First-principles data

Be3Co4Ge (1 1 2) [P4/mmm] / r²SCAN (remark: on (112), N next to Co, H to Be and Co) / dissociative chemisorption energy of NH3 with fragments on neighbouring sites at the r²SCAN level: -1.44 eV
V2Al5Ge5 [Cmcm], (001) surface / r²SCAN (remark: on the first side of (001), N next to Al, H to V) / dissociative chemisorption energy of NH3 with fragments on neighbouring sites at the r²SCAN level: -1.35 eV